Computed values

## NaTbSe2 [R-3m]
r2SCAN+rVV10 results
square root of the c-axis mean-square displacement (MSD) of Na at 298 K: 0.126 Å
rms displacement of Na perpendicular to c at 298 K: 0.139 Å
square root of the c-axis mean-square displacement (MSD) of Tb at 298 K: 0.104 Å
rms displacement of Tb perpendicular to c at 298 K: 0.084 Å
square root of the c-axis mean-square displacement (MSD) of Se at 298 K: 0.096 Å
rms displacement of Se perpendicular to c at 298 K: 0.091 Å

## LaSnF7 [P21/c], holes
r2SCAN + SOC results
remark: The holes are so heavy that they may hop rather than move in bands, which the calculation assumes
peak τ-scaled power factor σS²/τ at 300 K: 3.0 ×10¹⁰ W/(m K² s)
peak τ-scaled power factor σS²/τ at 600 K: 2.8 ×10¹⁰ W/(m K² s)
peak τ-scaled power factor σS²/τ at 900 K: 3.2 ×10¹⁰ W/(m K² s)